Calculated properties

formula & symmetry & method & formation energy [eV/atom] \\
\hline
gold bismuth antimonide Au$_3$BiSb & P$\bar{1}$ & r²SCAN & 0.08 \\
HfPd7Au4 & P-1 & r²SCAN & -0.36 \\